Simulation summary

At the DD-RSH-CAM level, Sn<sub>2</sub>ZrF<sub>8</sub> (space group C2/m, no. 12) (biaxial ε<sub>∥</sub> = -2.4%, (001) plane) shows a calculated energy band gap of 6.7 eV.